DFT results

Calculations on the (010) face of Ag<sub>2</sub>SnTe<sub>3</sub> in Fdd2 (20.3-Å-thick slab) with PBEsol+D3(BJ) (remark: doubtful: it includes the strain energy of another functional's geometry) yield a surface energy of 0.54 J m⁻². With r²SCAN, we obtain for the (100) face of SrRu<sub>2</sub>GeAs in I4mm (8.5-Å-thick slab) a surface energy of 1.61 J m⁻². With HSE06, we obtain for the (10-10) face of Mg<sub>3</sub>RhCu<sub>2</sub>In<sub>3</sub> in P-62m (19.7-Å-thick slab) (remark: doubtful: it includes the strain energy of another functional's geometry) a surface energy of 0.85 J m⁻². Calculations on the (100) surface of AgTl3Te2 in P21/c (9.9 Å film) with PBEsol yield a surface energy of 0.27 J m⁻². With LDA, we obtain for the (010) face of TiCoAl in Cmcm (10.4-Å-thick slab) (remark: doubtful: it includes the strain energy of another functional's geometry) a surface energy of 1.90 J m⁻². With MACE-MPA-0 (machine-learned potential), we obtain for the (110) face of VPd<sub>2</sub>Ag in P4/mmm (3.9-Å-thick slab) a surface energy of 1.48 J m⁻². With PET-OMat-S (machine-learned potential), we obtain for the (010) face of Al<sub>2</sub>AsSb in R-3m (5.7-Å-thick slab) a surface energy of 0.64 J m⁻². Calculations on the (100) face of Mg<sub>2</sub>Cd<sub>2</sub>ZnS<sub>5</sub> in Imm2 (6.0-Å-thick slab) with HSE06 yield a surface energy of 0.53 J m⁻². Calculations on the (100) face of SrO<sub>3</sub> in Aea2 (8.8-Å-thick slab) with r²SCAN yield a surface energy of 0.56 J m⁻². With SevenNet-l3i5 (machine-learned potential), we obtain for the (110) face of Nb<sub>8</sub>Pt in I4/mmm (13.7-Å-thick slab) a surface energy of 2.25 J m⁻². With HSE06, we obtain for the (110) face of Ta<sub>2</sub>MoGa in P4/mmm (7.0-Å-thick slab) (remark: doubtful: it includes the strain energy of another functional's geometry) a surface energy of 2.32 J m⁻². Calculations on the (11-20) face of InSnBr<sub>3</sub> in R3c (4.0-Å-thick slab) with HSE06 (remark: doubtful: it includes the strain energy of another functional's geometry) yield a surface energy of 0.05 J m⁻².